Crystal, Symmetry, Functional, Remark, Result
tetragonal SrGaAlS4, P4/nbm, PBEsol, without LO-TO splitting, highest optical phonon frequency at Γ 479 1/cm
hexagonal TiPdGe, P-6m2, PBEsol, -, room-temperature resistivity 27.7 μΩ·cm